Simulation summary

DD-r²SCAN predicts that a Ca atom occupying a Si lattice site in 4H-carborundum (Si(k) site, total magnetization 1 μ_B (q = +1) and 2 μ_B (q = 0)) (remark: the spin is unsure; may be a broken-symmetry spin state; such values missed their lab check) has an emission width at 0 K (electron capture at charge +1) of 0.27 eV.
r²SCAN gives Sb on N's site in β-Si3N4 [P63/m] (on the N site with 3 Si neighbours at a mean 1.74 Å, net spin 1 μB at charge -3 and 0 μB at charge -4) (remark: it has rearranged away from the named sites; one charge is never the lowest (negative U); an unsure charge correction; such values missed their lab check) an emission width at 0 K (hole capture at charge -4) of 0.45 eV.
r²SCAN gives a S atom occupying an O lattice site in m-hafnium(IV) oxide (on O bonded to 3 Hf at 2.08 Å on average, magnetization 0 μB per cell at charge +4 and 1 μB per cell at charge +3, not the lowest-energy form at charge +3) (remark: it has rearranged away from the named sites; the same atoms are lower as another defect; one charge is never the lowest (negative U); such values missed their lab check) an emission width at 0 K (electron capture at charge +4) of 0.48 eV.
DD-r²SCAN predicts that a lattice vacancy adjacent to substitutional In in elemental silicon (Si) (overall spin moment 1 μB when the defect charge is 0, 2 μB when it is -1) (remark: it has rearranged away from the named sites; the spin is unsure; such values missed their lab check) has an emission width at 0 K (electron capture at charge 0) of 0.07 eV and an emission width at 0 K (hole capture at charge -1) of 0.06 eV.
DD-r²SCAN gives a N monovacancy adjacent to a Ga monovacancy in gallium mononitride (GaN) (overall spin moment 1 μB when the defect charge is +1, 0 μB when it is 0) (remark: such values missed their lab check) an emission width at 0 K (electron capture at charge +1) of 0.43 eV and an emission width at 0 K (hole capture at charge 0) of 0.38 eV.
HSE gives Ir on Si's site in alpha-quartz SiO2 [P3221] (net spin 3 μB at charge 0 and 2 μB at charge -1, in a metastable form at charge -1) (remark: such values missed their lab check) an emission width at 0 K (electron capture at charge 0) of 0.54 eV and an emission width at 0 K (hole capture at charge -1) of 0.55 eV.
HISS gives a Tc atom occupying a Ga lattice site in indium gallium zinc oxide (InGaZnO₄) [P2/m, monoclinic] (cation-ordered structure, total magnetic moment 1 μB for q = +3 and 2 μB for q = +2) (remark: such values missed their lab check) an emission width at 0 K (electron capture at charge +3) of 0.53 eV.
HISS predicts that a Re atom occupying a Si lattice site in zinc-blende Si₀.₅Ge₀.₅ [F-43m, cubic] (alloy with ordered site occupancy, spin-only moment 2 μ_B at charge state +1, 1 μ_B at charge state 0) (remark: such values missed their lab check) has an emission width at 0 K (electron capture at charge +1) of 0.10 eV and an emission width at 0 K (hole capture at charge 0) of 0.09 eV.
HSE predicts that a vacancy of Ga in beta-Ga2O3 [C2/m] (on the Ga site with 4 O neighbours at a mean 1.84 Å, net spin 2 μB at charge -1 and 1 μB at charge -2, in a metastable form at charge -1) (remark: one charge is never the lowest (negative U); such values missed their lab check) has an emission width at 0 K (electron capture at charge -1) of 0.59 eV.
DD-r²SCAN gives a Te atom occupying an O lattice site in baddeleyite (zirconium(IV) oxide) (on O bonded to 4 Zr at 2.21 Å on average, magnetization 1 μB per cell at charge +5 and 0 μB per cell at charge +4, not the lowest-energy form at charge +5) (remark: it has rearranged away from the named sites; one charge is never the lowest (negative U); an unsure charge correction; such values missed their lab check) an emission width at 0 K (electron capture at charge +5) of 0.52 eV.
DD-r²SCAN gives a Cr atom occupying an In lattice site in cubic diindium trioxide (on In bonded to 6 O at 2.18 Å on average, magnetization 2 μB per cell at charge +1 and 3 μB per cell at charge 0, not the lowest-energy form at charge +1) (remark: such values missed their lab check) an emission width at 0 K (electron capture at charge +1) of 0.56 eV.
HSE gives a Pt atom occupying a Hf lattice site in ordered Hf₀.₅Zr₀.₅O₂ [Pc, monoclinic] (spin state with total moment 0 μB for defect charge -2 and 1 μB for defect charge -3, metastable form of the defect at charge -2) (remark: it has rearranged away from the named sites; one charge is never the lowest (negative U); the host also self-traps holes; such values missed their lab check) an emission width at 0 K (hole capture at charge -3) of 0.53 eV.